Compound & System & Theory & Remark & Energy change on moving the solute from an interstitial site in bulk Rh to the most stable segregation site [eV] \\
\hline
carbon at the Σ9 (221)[11̄0] symmetric tilt grain boundary in fcc rhodium & 1 solute atom per 0.87 nm² & RPBE & the same calculation in r2SCAN missed its lab check & -0.50 \\